DFT results

- manganese aluminum telluride (MnAl$_2$Te$_4$) (I-42m): r2SCAN+rVV10 density 4.71 g/cm³, energy above competing phases 10 meV/atom, cohesive energy 3.53 eV/atom
- lithium protactinium oxide (LiPaO$_3$) (I4$_1$/amd): DFT (PBE) volume 15 Å³/atom
- rubidium lithium iridium fluoride (Rb$_2$LiIrF$_6$) (Fm-3m): DFT (r2SCAN) electronic permittivity by r2SCAN 2.44
- Rb3Cu4F12 (I4mm): DFT (r2SCAN) formation energy -2.2 eV/atom
- ordered InBr$_{0.5}$Cl$_{0.5}$ (Amm2): r2SCAN+rVV10 density 4.81 g/cm³, energy above competing phases 11 meV/atom, cohesive energy 2.87 eV/atom
- Cu2ZnSiTe4 (I-4): hybrid DFT (HSE06) theoretical band gap 1.3 eV; vs measured: Cu2ZnSiTe4 (tetragonal, I-42m): band gap 1.47 eV
- K-Ba-Cd-Bi compound KBaCd$_3$Bi$_4$ (Cmc2$_1$): r2SCAN+rVV10 density 8.02 g/cm³, cohesive energy 2.33 eV/atom, states at Fermi level 0.523 per eV per atom
- ordered W$_{0.25}$Mo$_{0.75}$Si$_2$ (C222): DFT (r2SCAN) bulk modulus 225 GPa
- cesium silver hydride (CsAg$_2$H$_3$) (P6/mmm): DFT (r2SCAN) net magnetic moment 0.0 μB/atom
- VO2(M1) (P21/c): a test of r2SCAN+U's magnetic order (no splitting calculated) mean altermagnetic splitting in HSE06 0.000 eV
- Ba-Sr-Pd compound Ba$_3$Sr$_4$Pd (I4/m): DFT (r2SCAN) formation energy -0.1 eV/atom
- Ca$_2$ZrP$_2$Cl$_2$ (R-3m): DFT (PBE) theoretical band gap 0.0 eV
- Ti-Mo-Al compound Ti$_3$MoAl$_2$ (I4/mmm): DFT (r2SCAN) volume 16 Å³/atom
- thallium zinc bromide (Tl$_2$ZnBr$_4$) (P2$_1$): hybrid DFT (HSE06) theoretical least direct gap 4.27 eV
- Y-Mn-Rh compound YMnRh$_2$ (Fm-3m): DFT (r2SCAN) formation energy -0.6 eV/atom
- Fe-Rh compound Fe$_3$Rh (Fm-3m): DFT (r2SCAN) largest atomic moment 3.12 μB, magnetisation 2.22 T, size of the spin polarisation at Fermi level 36 %, lead of parallel spins over the best other order 173 meV per magnetic atom; vs measured: Fe0.75Rh0.25 (alloy): saturation moment per atom 2.39 μB (0 K)
- strontium cobalt oxide (Sr$_3$CoO$_5$) (P-3): DFT (r2SCAN) formation energy -2.4 eV/atom
- europium yttrium oxide (EuYO$_3$) (P3m1): DFT (PBEsol) energy to lift an f electron into the empty bands, in the Hubbard-I limit 7.9 eV
- MnFe4Al8 (I4/mmm): DFT (r2SCAN) density 4.54 g/cm³, energy above competing phases 46 meV/atom, cohesive energy 4.11 eV/atom, states at Fermi level 0.41 per eV per atom
- Ba-Pd compound BaPd$_5$ (P6/mmm): DFT (r2SCAN) density 9.58 g/cm³, energy above competing phases -15 meV/atom, cohesive energy 4.12 eV/atom, states at Fermi level 0.91 per eV per atom; vs measured: density 9.66 g/cm³ (CaCu5 type, X-ray density, X-ray powder diffraction)
- pyrite-type lead(IV) oxide (Pa-3): DFT (r2SCAN) net magnetic moment 0.0 μB/atom
- PaOF$_3$ (Cm): hybrid DFT (HSE06) theoretical least direct gap 5.17 eV
- lithium lead fluoride (LiPbF$_3$) (R3c): hybrid DFT (HSE06) theoretical least direct gap 5.67 eV
- Bi$_2$HfO$_4$F$_2$ (I4/mmm), compare: mixture: BEEF-vdW against the same mixture energy in BEEF-vdW above the mixture of its competing phases 47 meV per atom
- Sc-Be-Al compound ScBeAl$_2$ (Cmcm): DFT (r2SCAN) density 2.86 g/cm³, energy above competing phases 125 meV/atom, cohesive energy 4.06 eV/atom, states at Fermi level 0.64 per eV per atom
- ytterbium nickel silicide (YbNiSi$_2$) (Cmcm): DFT (r2SCAN) formation energy -0.8 eV/atom
- K2NiF4-type barium orthoplumbate: DFT (r2SCAN) density 7.29 g/cm³, energy above competing phases -23 meV/atom, cohesive energy 4.82 eV/atom; vs measured: density 7.34 g/cm³ (tetragonal)
- barium molybdenum sulfide (Ba$_4$Mo$_9$S$_{22}$) (P-1): r2SCAN+rVV10 formation energy -1.3 eV/atom
- sodium copper beryllium arsenide (NaCuBe$_2$As$_2$) (R-3m): HSE06+D3 net magnetic moment 0.0 μB/atom
- SrCu2O2 (I41/amd), gap: HSE06, wavelength: 589, thickness: 500: r2SCAN with independent particles and HSE06's gap electronic permittivity by independent particles 4.96
- uranium(IV) oxide (UO$_2$) (Cmce): DFT (r2SCAN) mean voltage with Li down to 0.05 V 0.20 V, capacity for Li down to 0.05 V 397 mAh/g, change of volume with Li down to 0.05 V 65 %
- InGaCm2O6 (P21/c): hybrid DFT (HSE06) theoretical band gap 4.3 eV